strontium aluminum thorium oxide (SrAl₂ThO₆) (space group I4/mmm, no. 139), ion: H, by: interstitial | the learned potential PET-MAD (on structures that it relaxed and DFT didn't) | migration barrier for interstitial H, by a learned potential: 0.35 eV | migration barrier for interstitial H in all three directions, by a learned potential: 0.58 eV